Task: estimate the PBEsol+DMFT result for SnZrMoSe6 [P3m1].
Answer: largest persistent d-electron local moment in the paramagnet 0.634 Bohr magnetons, max. instantaneous d moment 1.998 Bohr magnetons and mass enhancement m*/m 1.499

Q: What does PBEsol+DMFT give for trigonal cesium manganese iron oxide CsMnFeO6 [P-31m] (same cell size and shape as CsMnOsO6)?
A: The largest persistent d-electron local moment in the paramagnet is 2.266 Bohr magnetons and the max. instantaneous d moment is 2.746 Bohr magnetons.

Task: estimate the PBEsol+DMFT result for trigonal barium tantalum chromium oxide Ba3Ta2CrO9 [P-3m1] (under uniaxial strain of -1% in the [0001] direction).
Answer: largest persistent d-electron local moment in the paramagnet 2.773 Bohr magnetons and max. instantaneous d moment 2.935 Bohr magnetons

Q: What does PBEsol+DMFT give for orthorhombic CrAu5 intermetallic [Cmmm] (under uniaxial strain of -1.2% in the [010] direction)?
A: The largest persistent d-electron local moment in the paramagnet is 4.445 Bohr magnetons and the max. instantaneous d moment is 4.512 Bohr magnetons.

Task: estimate the PBEsol+DMFT result for triclinic vanadium selenide V3Se4 [P-1] (uniaxial [001] strain of +1.5%, laterally clamped).
Answer: largest persistent d-electron local moment in the paramagnet 2.161 Bohr magnetons and max. instantaneous d moment 2.582 Bohr magnetons

Q: What does PBEsol+DMFT give for tetragonal strontium iron iridium germanide Sr2FeIr4Ge3 [P-4m2] (under uniaxial strain of +0.75% in the [110] direction)?
A: The largest persistent d-electron local moment in the paramagnet is 2.488 Bohr magnetons and the max. instantaneous d moment is 2.726 Bohr magnetons.

Q: What does PBEsol+DMFT give for VAu4 [C2/m] (-1.6% biaxial strain in the (001) plane)?
A: The largest persistent d-electron local moment in the paramagnet is 2.565 Bohr magnetons and the max. instantaneous d moment is 2.960 Bohr magnetons.

Q: What does PBEsol+DMFT give for hexagonal hafnium nickel gallium nitride Hf4NiGaN2 [P-6m2] (same cell size and shape as Hf4ZnGaN2)?
A: The largest persistent d-electron local moment in the paramagnet is 0.091 Bohr magnetons, the max. instantaneous d moment is 1.051 Bohr magnetons and the mass enhancement m*/m is 1.086.

Task: estimate the PBEsol+DMFT result for monoclinic zinc niobium selenide ZnNb2Se6 [C2/m].
Answer: largest persistent d-electron local moment in the paramagnet 0.061 Bohr magnetons, max. instantaneous d moment 1.671 Bohr magnetons and mass enhancement m*/m 1.076

Task: estimate the PBEsol+DMFT result for tetragonal Mo2B [I4/mcm] (-1.5% biaxial strain in the (100) plane).
Answer: largest persistent d-electron local moment in the paramagnet 0.112 Bohr magnetons, max. instantaneous d moment 1.733 Bohr magnetons and mass enhancement m*/m 1.095

Task: estimate the PBEsol+DMFT result for rhombohedral Sc2FeCo3 intermetallic [R-3m] ((0001) biaxial strain, ε = -0.8%).
Answer: largest persistent d-electron local moment in the paramagnet 1.143 Bohr magnetons, max. instantaneous d moment 2.039 Bohr magnetons and mass enhancement m*/m 2.024

Q: What does PBEsol+DMFT give for rhombohedral V4W intermetallic [R-3m] (at 3 GPa)?
A: The largest persistent d-electron local moment in the paramagnet is 0.291 Bohr magnetons, the max. instantaneous d moment is 1.896 Bohr magnetons and the mass enhancement m*/m is 1.278.

Task: estimate the PBEsol+DMFT result for C14H24N2NiO15P4 [C2/c] (at 1.5 GPa).
Answer: largest persistent d-electron local moment in the paramagnet 1.837 Bohr magnetons and max. instantaneous d moment 1.884 Bohr magnetons

Q: What does PBEsol+DMFT give for tetragonal Mn3Fe3PtCo intermetallic [P4mm] ((001) biaxial strain, ε = -0.75%)?
A: The largest persistent d-electron local moment in the paramagnet is 1.226 Bohr magnetons, the max. instantaneous d moment is 2.267 Bohr magnetons and the mass enhancement m*/m is 2.410.

Q: What does PBEsol+DMFT give for tetragonal Mn3Ir intermetallic [I4/mmm] ((001) biaxial strain, ε = -1.2%)?
A: The largest persistent d-electron local moment in the paramagnet is 0.932 Bohr magnetons, the max. instantaneous d moment is 2.243 Bohr magnetons and the mass enhancement m*/m is 2.128.

Task: estimate the PBEsol+DMFT result for monoclinic palladium silver bromide PdAgBr6 [C2/m] (ε_biax = +1.5% in the (001) plane, all other strains zero).
Answer: largest persistent d-electron local moment in the paramagnet 0.022 Bohr magnetons, max. instantaneous d moment 0.992 Bohr magnetons and mass enhancement m*/m 1.003